Computed values

An isolated sheet of BiSbS<sub>3</sub> (uniaxial ΔL/L<sub>0</sub> = +0.75% along the in-plane direction orthogonal to a shortest lattice vector) was studied in GGA-PBEsol (remark: doubtful), where its E<sub>vac</sub> − E<sub>VBM</sub> equals 6.05 eV.
Within r²SCAN0, Sc<sub>3</sub>BN<sub>4</sub> (Cmc2<sub>1</sub>, No. 36) is found to have a calculated direct band gap of 3.400 eV.
Within GGA-PBE, an isolated sheet of AlBP<sub>2</sub> is found to have an E<sub>vac</sub> − E<sub>VBM</sub> of 5.33 eV.
Sc<sub>2</sub>InGaO<sub>6</sub> (P-3m1, No. 164) (-0.8% isotropic strain within the (0001) plane) was studied in PW91, where its calculated electronic band gap equals 2.34 eV.
Hf<sub>2</sub>PtS<sub>4</sub>Se<sub>2</sub> (P-3m1, No. 164) was studied in HSE06@PBE, where its calculated electronic band gap equals 1.30 eV.
Within GGA-PBEsol, YLuTa<sub>2</sub>O<sub>8</sub> (C2, No. 5) (ε_[010] = +3%, uniaxial) is found to have an electron effective mass m* of 1.42 mₑ.
Within r2SCAN meta-GGA, ditantalum pentoxide (Ta<sub>2</sub>O<sub>5</sub>) (Cm, No. 8) is found to have an orientationally averaged effective hole mass (harmonic average) of 2.232 mₑ.
Pt<sub>7</sub>Ni (P2/m, No. 10) (-2% isotropic strain within the (001) plane) was studied in GGA-PBEsol, where its N(E) within ~0.2 eV of E<sub>F</sub> equals 1.604 states/eV per atom, its spin polarization around the Fermi energy equals -22.78 %, its highest spin moment of any atom equals 0.747 Bohr magnetons, its strain energy equals 16.55 meV/atom and its half-trace of the in-plane stress tensor (compression negative) equals -9.784 GPa.